Compound; Symmetry; Functional; Average volume per atom [Å³ per atom]
tetragonal Mg2InPO2; No. 139; DFT (PBEsol); 14